Relaxed structures from a DFT study of these cases:
- C on O's site with added H near the interface of amorphous Al2O3 on β-Ga2O3(-201)
- C on O's site near the interface of amorphous Al2O3 on β-Ga2O3(-201)

They can include metastable forms and reference structures, such as a clean host or a free molecule. Learned potentials proposed many of the starting structures, and made any amorphous part.

A periodic cell (Al48CGa60HO161, charge +5), relaxed in r2SCAN:
271
Lattice="10.5862 0 0 0.3246 10.5813 0 0 0 25.3893" pbc="T T T"
Al 0.486 9.898 0.006
Ga 3.697 6.614 0.242
Ga 5.976 8.648 0.157
Ga 9.902 2.211 0.314
Ga 7.827 0.119 0.391
Ga 1.713 4.197 0.41
O 3.388 4.824 0.816
O 5.454 6.911 0.796
O 0.995 2.634 1.039
O 7.638 9.039 1.011
O 9.6 0.442 1.133
O 0.434 5.47 1.069
O 8.41 6.083 1.123
O 4.788 9.935 1.085
O 6.677 1.41 1.248
O 3.893 1.891 1.219
O 8.696 3.344 1.248
O 6.176 4.014 1.19
O 2.608 7.672 1.25
O 10.488 8.469 1.282
O 1.857 10.407 1.277
Ga 6.434 5.841 2.027
Ga 4.337 3.731 2.072
Ga 3.206 9.256 2.134
Ga 2.079 1.572 2.197
Ga 1.032 7.162 2.202
Ga 8.695 7.996 2.176
Ga 5.057 0.763 2.406
Ga 9.341 4.934 2.445
Ga 7.243 2.864 2.489
Ga 10.832 10.088 2.593
O 2.746 3.18 3.143
O 7.118 7.325 3.142
O 4.92 5.277 3.15
O 9.871 6.694 3.228
O 3.305 0.36 3.267
O 5.487 2.487 3.317
O 7.657 4.599 3.332
O 2.036 6.024 3.403
O 4.267 8.178 3.393
O 1.48 8.812 3.369
O 9.258 9.424 3.448
O 0.621 1.047 3.46
O 10.474 3.892 3.497
O 6.441 10.234 3.496
O 8.311 1.747 3.581
Ga 3.749 6.486 3.901
Ga 1.614 4.34 3.987
Ga 5.971 8.51 3.973
Ga 7.78 0.079 4.122
Ga 9.999 2.231 4.112
Ga 3.139 0.524 5.103
Ga 5.321 2.645 5.147
Ga 9.695 6.888 5.078
Ga 7.501 4.771 5.165
Ga 1.321 8.966 5.188
O 4.82 0.979 5.73
O 9.194 5.224 5.714
O 0.767 7.313 5.735
O 6.997 3.102 5.76
O 3.59 6.629 5.819
O 2.984 9.463 5.754
O 1.993 1.716 5.903
O 4.175 3.835 5.919
O 1.415 4.495 5.861
O 6.349 5.977 5.89
O 8.55 8.053 5.92
O 5.802 8.727 5.864
O 10.73 10.17 5.946
O 7.619 0.272 5.975
O 9.802 2.394 5.96
Ga 4.772 5.421 6.842
Ga 0.447 1.135 6.909
Ga 2.589 3.265 6.867
Ga 10.225 4.145 6.914
Ga 1.836 6.245 6.867
Ga 6.985 7.497 6.891
Ga 4.032 8.369 6.873
Ga 9.172 9.588 6.92
Ga 6.189 10.478 6.927
Ga 8.044 2.023 6.958
O 0.845 2.904 7.916
O 3.018 5.033 7.898
O 5.204 7.154 7.904
O 7.397 9.229 7.947
O 9.246 0.779 7.961
O 6.474 1.46 8.036
O 8.669 3.552 8.02
O 0.305 5.648 7.976
O 2.478 7.772 7.966
O 4.661 9.887 7.982
O 1.442 0.102 8.217
O 3.577 2.223 8.179
O 5.786 4.411 8.174
O 7.994 6.44 8.208
O 10.177 8.559 8.221
Ga 5.265 2.725 8.56
Ga 3.162 0.508 8.7
Ga 7.495 4.764 8.711
Ga 9.717 6.849 8.69
Ga 1.31 8.975 8.698
Ga 0.72 3.066 9.73
Ga 2.799 5.234 9.71
Ga 5.023 7.341 9.721
Ga 9.152 0.883 9.776
Ga 7.3 9.287 9.777
O 4.467 5.7 10.342
O 0.186 1.446 10.427
O 2.364 3.564 10.378
O 6.724 7.656 10.377
O 8.907 9.855 10.435
O 5.163 2.894 10.527
O 10.14 4.28 10.503
O 3.047 0.683 10.58
O 1.707 6.407 10.621
O 9.55 7.011 10.58
O 3.928 8.488 10.643
O 1.146 9.175 10.599
O 6.127 10.477 10.596
O 7.99 2.023 10.721
O 7.31 4.781 10.665
Ga 6.251 1.551 11.171
Ga 3.388 2.443 11.536
Ga 8.684 3.67 11.468
Ga 5.445 4.677 11.527
Ga 1.251 0.328 11.561
Ga 10.729 5.817 11.558
Ga 7.774 6.612 11.569
Ga 2.334 7.942 11.598
Ga 9.994 8.791 11.591
Ga 4.577 9.978 11.651
O 4.659 1.188 12.571
O 1.906 1.839 12.609
O 4.016 3.997 12.628
O 8.968 5.435 12.649
O 8.456 8.167 12.555
O 2.775 9.671 12.629
O 10.482 10.402 12.602
O 6.175 6.032 12.653
O 0.582 7.648 12.726
O 1.095 4.732 12.797
O 9.566 2.724 12.886
O 6.765 2.828 12.911
O 3.296 6.899 12.924
O 5.7 8.881 12.908
Ga 8.987 0.995 13.335
Ga 2.768 5.202 13.302
Ga 0.752 3.021 13.358
Ga 4.994 7.259 13.408
C 7.079 1.827 13.584
Ga 7.32 8.608 13.834
H 8.871 3.53 14.127
Al 4.502 1.299 14.349
Al 8.986 5.717 14.423
Al 2.718 9.808 14.381
Al 0.46 7.829 14.513
O 6.339 1.549 14.653
O 4.359 10.265 14.862
O 8.766 4.024 14.984
O 10.572 6.2 15.044
O 7.808 6.972 14.967
O 1.274 0.354 15.11
O 2.062 8.348 15.13
O 9.067 1.031 15.195
O 0.73 2.986 15.19
O 2.582 5.155 15.156
O 3.508 2.425 15.285
O 5.238 7.554 15.267
O 9.91 8.915 15.383
O 7.227 9.583 15.359
O 5.499 4.727 15.8
Al 3.807 4.118 15.884
Al 10.622 10.485 16.049
Al 1.821 1.791 16.066
Al 6.429 6.497 16.096
Al 5.414 9.246 16.103
Al 7.261 0.731 16.194
Al 9.668 2.799 16.166
Al 1.106 5.414 16.261
Al 8.526 8.553 16.618
O 7.788 2.449 16.797
Al 6.74 3.876 16.804
Al 2.268 8.434 16.939
O 5.503 0.31 16.984
O 0.062 1.503 17.06
O 7.511 5.439 17.073
O 10.505 4.307 17.17
O 3.892 9.135 17.216
O 1.48 6.86 17.287
O 6.726 8.015 17.329
O 8.611 10.294 17.325
O 0.962 9.579 17.446
O 3.109 4.139 17.464
O 2.481 1.122 17.599
O 9.39 7.353 17.713
Al 3.941 0.199 17.922
O 5.852 3.664 18.322
Al 8.556 5.931 18.407
Al 0.757 0.552 18.458
Al 0.43 7.47 18.727
Al 4.182 4.075 18.791
Al 10.428 4.053 18.917
Al 8.035 0.355 19.004
O 8.641 4.174 19.1
Al 6.705 8.142 19.173
O 9.631 0.848 19.485
O 10.665 5.766 19.518
O 6.872 1.611 19.554
Al 7.154 3.354 19.561
O 2.164 7.822 19.608
O 4.4 0.294 19.658
O 0.765 2.844 19.737
O 4.341 5.517 19.739
O 7.599 6.655 19.722
O 4.993 8.23 19.708
O 7.773 9.436 19.766
O 1.374 0.079 19.997
O 3.76 2.858 20.031
O 10.381 8.561 19.978
Al 3.658 7.086 20.159
Al 5.201 1.741 20.336
Al 2.154 3.029 20.809
Al 4.445 9.569 20.814
Al 1.345 9.055 20.884
Al 0.138 1.208 20.965
O 6.201 3.762 20.982
Al 9.144 9.32 21.084
Al 0.413 5.769 21.302
Al 5.158 5.298 21.39
Al 8.073 6.382 21.454
O 1.804 4.639 21.594
O 9.342 5.14 21.823
O 4.154 6.806 21.85
O 2.984 9.325 21.81
O 1.674 1.81 21.945
O 10.637 10.2 21.878
O 5.473 1.455 22.036
O 0.967 7.277 21.993
O 9.554 2.155 22.138
O 6.488 6.231 22.113
O 8.725 7.884 22.051
O 5.647 9.267 22.051
O 8.213 10.511 22.22
O 4.386 4.264 22.636
Al 6.247 0.004 22.767
Al 5.745 3.082 22.855
Al 9.005 3.658 22.923
Al 5.543 7.626 22.883
Al 2.766 4.724 23.143
Al 9.294 0.609 23.213
O 7.312 3.706 23.529
Al 3.152 9.384 23.615
Al 1.812 1.692 23.697
Al 1.051 7.314 23.741
Al 8.675 8.16 23.828
O 6.952 7.915 24.037
O 3.134 0.513 24.091
O 2.155 3.383 24.118
O 2.296 6.095 24.175
O 4.333 8.159 24.203
O 1.558 8.914 24.247
O 0.284 0.984 24.301
O 9.949 6.942 24.259
O 9.895 4.058 24.398
O 9.453 9.667 24.358
O 5.392 2.413 24.459
O 6.279 10.468 24.503
O 8.307 1.599 24.594
Al 4.568 0.964 25.153
Al 6.95 2.893 25.236
Al 9.634 5.56 25.303

A periodic cell (Al48CGa60HO161, charge +7), relaxed in r2SCAN:
271
Lattice="10.5862 0 0 0.3246 10.5813 0 0 0 25.3893" pbc="T T T"
Al 0.54 9.888 0.013
Ga 3.756 6.606 0.227
Ga 6.038 8.617 0.152
Ga 9.979 2.212 0.316
Ga 7.91 0.086 0.394
Ga 1.774 4.194 0.378
O 3.453 4.807 0.81
O 5.509 6.894 0.823
O 7.683 9.025 1.038
O 9.667 0.432 1.149
O 1.081 2.632 1.055
O 6.279 3.971 1.147
O 0.483 5.453 1.074
O 4.836 9.901 1.096
O 6.749 1.376 1.242
O 3.949 1.858 1.218
O 8.448 6.055 1.161
O 2.669 7.644 1.268
O 10.538 8.457 1.308
O 1.921 10.393 1.299
O 8.879 3.329 1.377
Ga 4.407 3.708 2.025
Ga 6.524 5.817 2.017
Ga 3.256 9.231 2.15
Ga 2.153 1.559 2.205
Ga 1.089 7.134 2.199
Ga 8.756 7.978 2.187
Ga 5.133 0.713 2.371
Ga 7.359 2.839 2.44
Ga 9.424 4.904 2.482
Ga 0.311 10.073 2.602
O 5.574 2.463 3.243
O 2.862 3.15 3.202
O 5 5.227 3.156
O 9.933 6.677 3.243
O 7.189 7.305 3.173
O 3.392 0.358 3.299
O 7.709 4.558 3.367
O 2.103 6.005 3.412
O 4.329 8.165 3.414
O 1.546 8.799 3.383
O 0.69 1.029 3.487
O 9.323 9.414 3.486
O 10.553 3.891 3.572
O 6.486 10.242 3.564
O 8.343 1.753 3.662
Ga 3.824 6.462 3.872
Ga 1.699 4.32 3.992
Ga 6.037 8.491 3.97
Ga 10.064 2.217 4.114
Ga 7.846 0.065 4.157
Ga 5.392 2.618 5.001
Ga 3.201 0.539 5.125
Ga 9.742 6.888 5.082
Ga 7.541 4.747 5.188
Ga 1.383 8.96 5.194
O 9.228 5.226 5.735
O 0.813 7.312 5.748
O 4.886 1.041 5.84
O 3.656 6.599 5.813
O 3.045 9.476 5.774
O 2.054 1.717 5.949
O 6.972 3.085 5.885
O 1.501 4.491 5.882
O 6.404 5.971 5.908
O 5.865 8.709 5.885
O 7.656 0.291 6.045
O 9.864 2.382 5.981
O 8.609 8.056 5.956
O 10.799 10.155 6.004
O 4.364 3.693 6.137
Ga 0.52 1.117 6.946
Ga 10.252 4.162 6.929
Ga 4.831 5.509 6.899
Ga 1.882 6.244 6.867
Ga 7.066 7.465 6.918
Ga 4.075 8.379 6.895
Ga 6.253 10.371 6.898
Ga 8.183 2.012 6.968
Ga 2.549 3.27 6.953
Ga 9.244 9.568 6.974
Ga 5.241 2.827 7.704
O 3.072 5.049 7.913
O 5.263 7.175 7.931
O 2.535 7.769 7.943
O 9.311 0.773 8.015
O 0.851 2.911 7.955
O 8.699 3.558 8.026
O 0.35 5.643 7.992
O 7.462 9.235 7.999
O 4.73 9.914 7.99
O 6.479 1.548 8.236
O 5.805 4.463 8.248
O 1.535 0.118 8.283
O 3.6 2.274 8.266
O 8.037 6.423 8.252
O 10.239 8.545 8.264
Ga 3.263 0.544 8.739
Ga 9.762 6.835 8.726
Ga 1.386 8.969 8.695
Ga 7.524 4.745 8.784
Ga 2.871 5.247 9.73
Ga 9.29 0.88 9.84
Ga 0.696 3.13 9.765
Ga 5.106 7.255 9.76
Ga 7.374 9.262 9.839
Ga 6.347 1.656 10.173
O 2.344 3.612 10.392
O 4.515 5.666 10.446
O 6.772 7.652 10.438
O 0.318 1.458 10.476
O 8.983 9.866 10.477
O 10.113 4.305 10.558
O 1.729 6.409 10.603
O 9.554 7.025 10.62
O 3.965 8.455 10.562
O 1.229 9.163 10.576
O 6.209 10.512 10.62
O 3.24 0.712 10.684
O 8.078 2.06 10.669
O 7.328 4.788 10.717
O 5.155 2.878 10.789
Ga 1.423 0.317 11.532
Ga 3.423 2.576 11.501
Ga 8.655 3.694 11.574
Ga 5.513 4.591 11.645
Ga 10.74 5.844 11.58
Ga 2.378 7.93 11.559
Ga 10.041 8.743 11.58
Ga 4.681 9.858 11.561
Ga 7.778 6.622 11.683
O 8.464 8.229 12.628
O 2.861 9.675 12.591
O 10.714 10.3 12.562
O 2.037 1.904 12.677
O 3.978 4.03 12.75
O 8.941 5.427 12.734
O 6.187 6.051 12.719
O 0.584 7.6 12.714
O 9.623 2.676 12.845
O 1.111 4.787 12.798
O 3.312 6.968 12.934
O 5.694 8.914 12.889
O 6.756 3.093 13.084
Ga 9.453 0.971 13.345
Ga 0.773 3.098 13.326
Ga 2.764 5.293 13.321
O 5.162 1.498 13.395
Ga 5.015 7.29 13.439
C 6.1 2.307 13.749
Ga 7.322 8.791 13.876
H 3.22 2.547 14.317
Al 2.592 9.818 14.332
Al 8.868 5.644 14.531
Al 0.378 7.77 14.496
O 4.174 10.168 14.94
O 1.085 0.369 15.014
O 8.893 0.891 15.018
O 6.261 2.189 15.125
O 10.503 6.152 15.066
O 7.796 7.108 15.105
O 1.952 8.36 15.113
Al 4.705 1.069 15.216
O 0.625 3.028 15.157
O 2.537 5.191 15.165
O 6.894 9.957 15.22
O 3.41 2.455 15.28
O 8.456 4.147 15.343
O 5.171 7.59 15.293
O 9.809 8.859 15.356
O 5.49 4.856 15.677
Al 3.834 4.299 15.928
Al 7.429 0.835 16.097
Al 1.544 1.76 16.084
Al 6.34 6.527 16.127
Al 10.465 10.424 16.07
Al 9.603 3.005 16.239
Al 5.271 9.206 16.179
Al 1.077 5.433 16.287
Al 6.904 3.864 16.475
Al 8.542 8.38 16.647
O 5.13 0.49 16.896
Al 2.172 8.444 16.924
O 10.503 1.489 16.978
O 7.954 2.382 16.979
O 10.58 4.292 17.227
O 7.293 5.518 17.21
O 8.608 10.232 17.222
O 1.441 6.868 17.3
O 6.68 8.159 17.315
O 3.781 9.112 17.314
O 0.875 9.599 17.402
O 3.119 4.187 17.466
O 2.321 1.146 17.56
O 9.381 7.256 17.764
Al 3.711 0.192 18.032
O 5.847 3.558 18.044
Al 8.442 5.905 18.447
Al 0.642 0.541 18.451
Al 4.27 4.047 18.729
Al 0.444 7.375 18.802
Al 8.044 0.33 18.939
Al 10.428 4.057 18.974
O 8.638 4.187 19.084
Al 6.694 8.165 19.195
Al 7.125 3.278 19.296
O 9.633 0.812 19.453
O 6.852 1.54 19.456
O 10.729 5.722 19.585
O 2.166 7.769 19.635
O 4.373 0.285 19.678
O 4.414 5.504 19.672
O 4.988 8.227 19.711
O 7.805 9.432 19.741
O 0.744 2.797 19.75
O 7.576 6.687 19.767
O 1.386 0.04 19.938
O 3.76 2.831 19.946
O 10.395 8.533 19.98
Al 3.683 7.044 20.142
Al 5.233 1.756 20.306
Al 2.184 3.003 20.771
O 6.168 3.668 20.775
Al 4.457 9.551 20.835
Al 1.365 9.029 20.876
Al 0.172 1.195 20.958
Al 9.161 9.303 21.078
Al 5.208 5.232 21.318
Al 0.448 5.731 21.353
Al 8.097 6.356 21.474
O 1.839 4.599 21.59
O 9.366 5.112 21.846
O 4.187 6.735 21.829
O 2.993 9.297 21.814
O 1.725 1.773 21.916
O 10.667 10.185 21.864
O 5.494 1.398 22.003
O 0.985 7.248 22.024
O 9.599 2.122 22.143
O 6.516 6.138 22.131
O 8.747 7.866 22.056
O 5.671 9.207 22.053
O 8.242 10.484 22.232
O 4.419 4.195 22.563
Al 5.735 3.004 22.82
Al 6.593 10.535 22.757
Al 9.016 3.619 22.911
Al 5.571 7.553 22.875
Al 2.819 4.695 23.114
Al 9.333 0.588 23.208
O 7.303 3.619 23.46
Al 3.174 9.331 23.612
Al 1.852 1.664 23.669
Al 1.077 7.275 23.767
Al 8.711 8.137 23.828
O 6.986 7.872 24.037
O 3.15 0.462 24.086
O 2.201 3.354 24.1
O 2.325 6.043 24.184
O 4.356 8.092 24.204
O 0.327 0.967 24.306
O 9.971 6.916 24.286
O 1.589 8.875 24.272
O 5.372 2.359 24.433
O 9.879 4.018 24.417
O 9.484 9.653 24.375
O 6.297 10.428 24.497
O 8.352 1.599 24.622
Al 4.572 0.905 25.136
Al 6.93 2.815 25.168
Al 9.66 5.528 25.324

A periodic cell (Al48CGa60HO161, charge +7), relaxed in r2SCAN:
271
Lattice="10.5862 0 0 0.3246 10.5813 0 0 0 25.3893" pbc="T T T"
Al 0.52 9.915 0.018
Ga 3.739 6.623 0.242
Ga 6.019 8.651 0.17
Ga 9.951 2.232 0.326
Ga 7.881 0.12 0.407
Ga 1.759 4.208 0.401
O 3.435 4.828 0.82
O 5.494 6.919 0.818
O 7.673 9.05 1.038
O 1.051 2.648 1.055
O 0.467 5.475 1.076
O 4.826 9.938 1.103
O 9.647 0.454 1.151
O 3.94 1.89 1.241
O 6.242 3.998 1.182
O 8.435 6.081 1.152
O 6.725 1.41 1.263
O 8.814 3.349 1.346
O 2.653 7.672 1.269
O 10.52 8.481 1.308
O 1.902 10.416 1.295
Ga 6.5 5.842 2.02
Ga 4.387 3.733 2.068
Ga 3.245 9.262 2.144
Ga 2.13 1.581 2.209
Ga 1.071 7.162 2.201
Ga 8.74 8.003 2.194
Ga 5.114 0.765 2.411
Ga 7.313 2.863 2.485
Ga 9.399 4.924 2.465
Ga 10.877 10.095 2.608
O 2.816 3.181 3.175
O 4.978 5.271 3.151
O 9.918 6.697 3.245
O 7.173 7.326 3.162
O 3.368 0.369 3.293
O 5.553 2.487 3.336
O 7.704 4.589 3.362
O 2.08 6.036 3.415
O 4.311 8.195 3.414
O 1.529 8.821 3.383
O 0.672 1.05 3.48
O 9.305 9.437 3.491
O 10.525 3.911 3.557
O 6.48 10.255 3.554
O 8.342 1.764 3.651
Ga 3.803 6.491 3.867
Ga 1.672 4.348 3.98
Ga 6.024 8.511 3.961
Ga 10.052 2.237 4.116
Ga 7.827 0.09 4.165
Ga 3.212 0.524 5.12
Ga 5.405 2.622 5.149
Ga 9.753 6.895 5.086
Ga 7.571 4.75 5.184
Ga 1.383 8.966 5.194
O 4.882 0.989 5.825
O 9.247 5.239 5.757
O 3.655 6.619 5.808
O 0.82 7.321 5.764
O 3.042 9.472 5.79
O 2.053 1.713 5.908
O 7.042 3.099 5.865
O 1.489 4.503 5.871
O 6.425 5.977 5.884
O 5.869 8.715 5.877
O 9.87 2.392 5.982
O 8.615 8.067 5.953
O 10.798 10.164 5.992
O 7.641 0.308 6.06
O 4.298 3.77 6.051
Ga 4.842 5.455 6.815
Ga 0.533 1.131 6.921
Ga 2.611 3.267 6.862
Ga 10.291 4.154 6.924
Ga 1.903 6.237 6.865
Ga 7.065 7.471 6.895
Ga 4.09 8.356 6.877
Ga 6.238 10.382 6.902
Ga 8.165 2.039 6.982
Ga 9.244 9.582 6.96
O 0.89 2.906 7.933
O 3.096 5.03 7.913
O 5.286 7.162 7.898
O 9.313 0.776 7.992
O 0.384 5.639 8.001
O 2.562 7.748 7.961
O 7.464 9.241 8.002
O 4.748 9.878 8.018
O 8.744 3.554 8.052
O 3.542 2.223 8.215
O 5.856 4.523 8.212
O 8.063 6.45 8.247
O 1.533 0.102 8.267
O 10.249 8.553 8.257
O 6.49 1.578 8.354
Ga 5.165 2.902 8.422
Ga 3.259 0.493 8.738
Ga 7.584 4.767 8.747
Ga 9.796 6.837 8.707
Ga 1.401 8.952 8.676
Ga 0.793 3.099 9.747
Ga 2.884 5.234 9.72
Ga 5.131 7.259 9.712
Ga 9.371 0.829 9.802
Ga 7.421 9.209 9.837
Ga 6.497 1.547 10.289
O 0.377 1.431 10.44
O 2.44 3.574 10.403
O 4.55 5.663 10.398
O 6.797 7.605 10.445
O 5.195 2.863 10.525
O 10.2 4.282 10.542
O 9.031 9.831 10.454
O 1.777 6.393 10.618
O 9.6 6.991 10.611
O 4.018 8.431 10.586
O 1.269 9.136 10.568
O 3.302 0.676 10.678
O 8.206 1.987 10.741
O 7.374 4.745 10.704
O 6.299 10.443 10.731
Ga 1.454 0.299 11.522
Ga 8.75 3.675 11.54
Ga 5.559 4.601 11.547
Ga 3.489 2.505 11.57
Ga 0.213 5.817 11.577
Ga 2.428 7.908 11.565
Ga 10.098 8.72 11.562
Ga 4.717 9.831 11.601
Ga 7.835 6.593 11.67
O 10.732 10.294 12.545
O 2.018 1.848 12.617
O 8.52 8.197 12.597
O 2.888 9.636 12.581
O 4.093 4.03 12.676
O 8.984 5.4 12.722
O 0.626 7.58 12.715
O 1.174 4.743 12.785
O 6.231 5.97 12.761
O 9.658 2.707 12.874
O 6.7 2.781 12.882
O 3.362 6.925 12.95
O 5.748 8.855 12.928
O 4.857 1.476 13.129
Ga 9.419 0.982 13.248
Ga 0.84 3.052 13.342
Ga 2.824 5.236 13.312
C 5.954 2.031 13.511
Ga 5.061 7.243 13.465
Ga 7.401 8.724 13.868
Al 2.604 9.78 14.314
H 5.616 4.384 14.549
Al 8.906 5.628 14.514
Al 0.399 7.751 14.495
O 6.176 1.756 14.825
O 8.901 0.825 14.94
O 4.214 10.097 14.879
O 1.135 0.343 15.016
O 7.837 7.077 15.043
O 10.533 6.131 15.056
O 1.972 8.332 15.112
Al 4.494 1.107 15.218
O 0.608 3.009 15.153
O 2.562 5.127 15.154
O 7.009 9.737 15.32
O 3.286 2.351 15.445
O 8.436 4.179 15.379
O 5.181 7.508 15.357
O 9.846 8.856 15.361
O 5.443 4.349 15.506
Al 3.665 4.014 15.929
Al 7.413 0.775 15.986
Al 10.523 10.447 16.009
Al 1.607 1.756 16.064
Al 5.251 9.235 16.148
Al 9.619 2.983 16.201
Al 6.523 6.815 16.23
Al 1.104 5.424 16.29
Al 6.953 3.871 16.569
Al 8.612 8.534 16.704
O 7.878 2.336 16.843
O 5.084 0.463 16.856
O 10.495 1.48 16.944
Al 2.164 8.436 16.925
O 10.582 4.287 17.211
O 7.178 5.561 17.201
O 8.619 10.299 17.238
O 1.425 6.867 17.304
O 3.776 9.101 17.3
O 6.74 8.207 17.385
O 0.856 9.584 17.395
O 3.112 4.278 17.511
O 2.271 1.107 17.61
O 9.355 7.277 17.749
Al 3.691 0.18 18.035
O 5.857 3.622 18.082
Al 0.625 0.534 18.441
Al 8.401 5.946 18.436
Al 4.267 4.105 18.758
Al 0.436 7.395 18.806
Al 8.029 0.395 18.938
Al 10.416 4.082 18.957
O 8.601 4.208 19.002
Al 6.69 8.211 19.26
O 9.621 0.867 19.445
Al 7.095 3.341 19.388
O 6.832 1.6 19.472
O 10.698 5.744 19.581
O 2.15 7.791 19.637
O 4.355 0.303 19.682
O 4.417 5.546 19.709
O 4.975 8.264 19.723
O 7.799 9.49 19.749
O 0.729 2.845 19.765
O 7.565 6.712 19.778
O 1.352 0.053 19.949
O 3.762 2.871 19.961
O 10.37 8.556 19.976
Al 3.668 7.08 20.162
Al 5.199 1.764 20.32
Al 2.17 3.04 20.781
O 6.173 3.741 20.84
Al 1.34 9.051 20.889
Al 4.434 9.582 20.857
Al 0.161 1.226 20.959
Al 9.148 9.343 21.088
Al 5.19 5.286 21.364
Al 0.431 5.754 21.354
Al 8.086 6.389 21.497
O 1.83 4.635 21.598
O 9.345 5.133 21.837
O 4.174 6.789 21.849
O 2.972 9.328 21.827
O 1.716 1.802 21.919
O 10.647 10.214 21.864
O 5.479 1.443 22.016
O 0.965 7.278 22.019
O 9.582 2.153 22.143
O 8.73 7.904 22.062
O 5.664 9.252 22.058
O 6.504 6.195 22.151
O 8.226 10.524 22.234
O 4.405 4.239 22.595
Al 6.583 10.58 22.774
Al 5.726 3.048 22.853
Al 9.002 3.645 22.925
Al 5.558 7.605 22.899
Al 2.797 4.722 23.136
Al 9.317 0.619 23.219
O 7.295 3.665 23.489
Al 3.158 9.369 23.632
Al 1.838 1.692 23.678
Al 1.065 7.307 23.766
Al 8.696 8.171 23.841
O 6.973 7.915 24.049
O 3.144 0.5 24.098
O 2.182 3.381 24.111
O 2.314 6.082 24.186
O 4.344 8.14 24.215
O 0.311 0.993 24.304
O 9.958 6.945 24.28
O 1.571 8.907 24.272
O 9.878 4.052 24.414
O 9.472 9.683 24.375
O 5.374 2.392 24.458
O 6.293 10.465 24.511
O 8.334 1.622 24.623
Al 4.569 0.938 25.163
Al 6.932 2.857 25.21
Al 9.65 5.558 25.32
